Computed values

Task: estimate the r²SCAN with HSE06 band edges result for the interface between Y<sub>5</sub>Si<sub>3</sub> and Si (111), with interfacial P (remark: this method failed its lab check).
Answer: Schottky barrier Φ<sub>n</sub> 0.33 eV and Schottky barrier Φ<sub>p</sub> 0.79 eV

Task: estimate the r2SCAN result for Al substituting for Si at the Si(110)/SiO<sub>2</sub> interface (abrupt model) (sheet concentration of 1.59×10¹⁴ atoms/cm²) (remark: an idealized interface; this method failed its lab check).
Answer: solute segregation energy ΔE<sub>seg</sub> referenced to a bulk-like site in Si -0.67 eV

Q: What does r²SCAN+rVV10 give for Fm-3m CoSi2(110) on I-42d CuAlS2(110)?
A: The shortest interatomic distance across the interface is 2.26 Å and the interface dipole is -0.01 eV.

Task: estimate the r²SCAN+rVV10 with HSE06 band edges result for WSe<sub>2</sub> (0001) [P6<sub>3</sub>/mmc]/AlInAs<sub>2</sub> (112) [P-4m2] [zincblende (110)].
Answer: valence band offset E<sub>v</sub>(WSe<sub>2</sub>) − E<sub>v</sub>(AlInAs<sub>2</sub>) 0.10 eV and conduction band offset E<sub>c</sub>(WSe<sub>2</sub>) − E<sub>c</sub>(AlInAs<sub>2</sub>) 0.12 eV